Q: What does RPBE on rescaled rev-vdW-DF2 geometries give for S replacing one Ni atom in the topmost atomic layer of the Ni-terminated (100) surface of δ-Ni2Si (axes b < a < c, S relaxes off the site) (remark: the same calculation in rev-vdW-DF2 missed its lab check on pure metals; the clean slab may be magnetic; run without spin, though it may be magnetic; metastable, as the impurity lies lower away from the site)?
A: The substitutional incorporation energy of S from H2S gas, with H2 released and the displaced Ni placed in ferromagnetic solid Ni is -0.37 eV.

Q: What does r²SCAN-D4//PBE0-D3(BJ) give for the gas-phase reaction Ti(NMe2)2(OiPr)2 → Ti(NMe2)2(OiPr) + OiPr (remark: not checked against measurements)?
A: The enthalpy of bond dissociation at 298 K is 431.7 kJ/mol.